First-principles data

| Crystal | Symmetry | Functional | Remark | Ni3Ge–Ni3Ga mixing energy (Pm-3m endmembers as reference) [meV atom⁻¹] |
|---|---|---|---|---|
| trigonal Ni9GaGe2 | No. 164 | HISS | doubtful | -73.13 |